Simulation summary

compound & case & theory & Ti-N distance (bond that the reaction breaks) [Å] & Ti-N Mayer bond order (bond that the reaction breaks) & H-O distance (bond that the reaction breaks) [Å] & H-O Mayer bond order (bond that the reaction breaks) & Ti-O distance (bond that the reaction forms) [Å] & Ti-O Mayer bond order (bond that the reaction forms) \\
\hline
the reactant complex of the gas-phase protolysis Ti(N(CH3)2)2Cl2 + HCOOH → Ti(N(CH3)2)(HCOO)Cl2 + HN(CH3)2 & singlet & ωB97X-D3(BJ) & 1.84 & 1.19 & 0.99 & 0.88 & 2.40 & 0.22 \\